Within r2SCAN on r2SCAN+rVV10 geometries, a surface Ir atom (bonded to H and 9 Ir; 0.1 Å above the adsorbate-free surface's top heavy atom) beside the adsorbed product of the step NH3 → NH2* + H* (NH3 dissociates at a bond to H) on pristine iridium (111) substrate (surface coverage 0.98 nm⁻²) (remark: the product may have lower forms) is found to have an atoms-in-molecules (AIM) charge on Ir in the ground state of -0.04 e and a final-state partial charge on Ir from Bader analysis, including the charge of the core hole of -0.22 e.